Computed values

Within hybrid DFT (HSE06), a substitutional Al impurity at the Ga site paired with the F interstitial in GaN (gallium(III) nitride) (charge 0, spin 1/2, about Cs symmetry, nucleus: Ga with 4 N at 1.96 to 1.97 Å, 2.56 Å from the atom with the most spin) (remark: this charge is never the stable one) is found to have a ⁶⁹Ga nuclear quadrupole coupling eQV_zz/h of 4.17 MHz, a quadrupolar asymmetry parameter η_Q of 0.72, a net unpaired spin inside the atomic Voronoi polyhedron of 0.000 electrons, an atomic s spin population ρ_s (PAW sphere) of -0.003 electrons, a p-projected spin magnetization within the atom's PAW sphere of -0.006 electrons and a N_d↑ − N_d↓ in the atom's PAW sphere of 0.005 electrons.